Calculated properties

At the r2SCAN level, AlCo$_{4}$Mn$_{2}$Ge in P4/mmm ([001] axis strained uniaxially by +3%) shows a net magnetization of 1.15 μB per atom.
According to rev-vdW-DF2, Bi6SeTe8 in P3m1 has a volume of 34.0 Å3/atom.